First-principles data

At the HSE06@PBE level, the (11-20) surface plane of lithium tantalum niobium oxide Li2TaNbO6 (R-3, No. 148) (10.4 Å thick film) (remark: doubtful: the cells may differ in a second way, such as a distortion that only some of them made, so their differences needn't come from the stated change) shows an electron affinity of 2.85 eV.